{"compound": "GeCrTe3", "system": "sheet, +2.4% biaxial strain in its plane", "method": "LDA", "E_vac − E_VBM [eV]": 5.47}
{"compound": "WS2", "system": "two-dimensional (2D) nanosheet, +0.75% equibiaxial in-plane strain", "method": "PBE", "E_vac − E_VBM [eV]": 5.69}
{"compound": "ordered PtS0.5Se1.5", "system": "two-dimensional (2D) nanosheet, +1.2% equibiaxial in-plane strain", "method": "r2SCAN", "remark": "doubtful", "E_vac − E_VBM [eV]": 6.25}
{"compound": "CdCl2", "system": "two-dimensional (2D) nanosheet", "method": "revTPSS", "E_vac − E_VBM [eV]": 8.09}